At the r2SCAN+rVV10 level, a free-standing (011) film of 8 cation layers cut from polar orthorhombic (Pca21) Hf0.5Zr0.5O2 (polar axis c, Hf and Zr in alternate planes, 1×2 cell, with 1 × (OH⁻ added on the positive face and H⁺ added on the negative face) per 75 Å² cell) (remark: not checked against measurements) shows a relative change in interlayer spacing from the bulk value for cation layers 5 and 6 (layer 1 at the positive face of the polarisation) of -4.8 % and a relative change in interlayer spacing from the bulk value for cation layers 6 and 7 (layer 1 at the positive face of the polarisation) of 8.3 %.